Simulation summary

compound; case; functional; remark; result
reaction in which OH⁻ cleaves the Zr–N bond of ZrF3-NHZr(OH)3, a model fragment of an oxidised zirconium nitride surface, in an aqueous medium; hydrolytic pathway, 1 M etchant, 3 added explicit waters; B3LYP-D4/C-PCM; "this method missed its lab check; the metal has fewer neighbors than in many solids, so may react far more easily than its film; the metal may hold too few waters; ωB97M-V's barriers on metals are below measured ones; forms with a further bridge, which can be much lower, were left out"; Gibbs free energy increase at 25 °C between the two points that define the ωB97M-V barrier 37.9 kJ/mol
reaction MoH(Cp)* → Mo(Cp)* + H* on Mo(111); -; optB88-vdW//rev-vdW-DF2; the same calculation in rev-vdW-DF2 missed its lab check; barrier height from the adsorbed reactant to the transition state 0.12 eV